DFT results

According to r2SCAN-D4//ωB97X-D3(BJ), the gas-phase dissociative electron attachment e⁻ + SnMe2(SiH3) → SnMe(SiH3) + CH3⁻ (remark: not checked against measurements) has a thermochemical threshold at 0 K of 1.89 eV.
At the r2SCAN-D4//ωB97X-D3(BJ) level, the gas-phase ion-pair formation e⁻ + ZnCl2(OMe2) → ZnCl2⁻ + Me2O⁺ + e⁻ (remark: not checked against measurements) shows a thermochemical threshold at 0 K of 8.99 eV.
At the B2GP-PLYP-D3(BJ)//ωB97X-D3(BJ) level, the gas-phase dissociative ionization e⁻ + Mo(NtBu)Cl → Mo(NtBu) + Cl⁺ + 2 e⁻ (remark: not checked against measurements; a ground state's spin is unsure; spin-contaminated) shows a thermochemical threshold at 0 K of 17.94 eV.
According to PBE0-D3(BJ)//ωB97X-D3(BJ), the gas-phase dissociative electron attachment e⁻ + ZrCl3(NEtMe) → ZrCl3 + NEtMe⁻ (remark: not checked against measurements) has a thermochemical threshold at 0 K of 3.28 eV.
At the CCSD(T)//ωB97X-D3(BJ) level, the dissociative attachment process e + ScCl3(PH3) → Cl⁻ + ScCl2(PH3) in the gas phase (remark: not checked against measurements) shows a thermochemical threshold at 0 K of 1.98 eV.
At the B2GP-PLYP-D3(BJ)//ωB97X-D3(BJ) level, the gas-phase dissociative ionization e⁻ + SiCpF → SiCp⁺ + F + 2 e⁻ (remark: not checked against measurements) shows a thermochemical threshold at 0 K of 11.23 eV.
At the r2SCAN-D4//ωB97X-D3(BJ) level, the gas-phase dissociative electron attachment e⁻ + Ta(OEt)4 → Ta(OEt)3 + OEt⁻ (remark: not checked against measurements) shows a thermochemical threshold at 0 K of 2.41 eV.
According to B2GP-PLYP-D3(BJ)//ωB97X-D3(BJ), the gas-phase dissociative electron attachment e⁻ + HfCpBr2 → HfBr2 + Cp⁻ (remark: not checked against measurements) has a thermochemical threshold at 0 K of 3.00 eV.
At the B2GP-PLYP-D3(BJ)//ωB97X-D3(BJ) level, the gas-phase ion-pair formation e⁻ + GeHI3 → GeHI2⁺ + I⁻ + e⁻ (remark: not checked against measurements) shows a thermochemical threshold at 0 K of 7.17 eV.
At the B2GP-PLYP-D3(BJ)//ωB97X-D3(BJ) level, the gas-phase dissociative ionization e⁻ + MgHEt → MgEt + H⁺ + 2 e⁻ (remark: not checked against measurements) shows a thermochemical threshold at 0 K of 16.39 eV.
At the CCSD(T)//ωB97X-D3(BJ) level, the gas-phase dissociative electron attachment e⁻ + SbEtCl2 → SbCl2 + C2H5⁻ (remark: not checked against measurements) shows a thermochemical threshold at 0 K of 2.65 eV.
At the ωB97M-V//ωB97X-D3(BJ) level, the electron-impact fragmentation of TeOF4 gas into the cation TeF4⁺ and the atomic anion O⁻ (remark: not checked against measurements; unsure, as CCSD(T) disagrees) shows a thermochemical threshold at 0 K of 12.36 eV.
According to r2SCAN-D4//ωB97X-D3(BJ), the gas-phase dissociative ionization e⁻ + IrCp → Ir + Cp⁺ + 2 e⁻ (remark: not checked against measurements; includes a large, rough spin-orbit shift) has a thermochemical threshold at 0 K of 11.24 eV.
According to ωB97M-V//ωB97X-D3(BJ), the gas-phase dissociative ionization e⁻ + HfMeF2 → HfMeF + F⁺ + 2 e⁻ (remark: not checked against measurements; the spin-orbit correction may lower a closed shell slightly too much) has a thermochemical threshold at 0 K of 24.17 eV.
According to ωB97M-V//ωB97X-D3(BJ), the gas-phase dissociative ionization e⁻ + Sn(OtBu) → Sn⁺ + OtBu + 2 e⁻ (remark: not checked against measurements) has a thermochemical threshold at 0 K of 10.25 eV.
According to PBE0-D3(BJ)//ωB97X-D3(BJ), the gas-phase dissociative ionization e⁻ + ScCl2(NHMe) → ScCl2 + NHMe⁺ (rearranged) + 2 e⁻ (remark: not checked against measurements) has a thermochemical threshold at 0 K of 10.18 eV.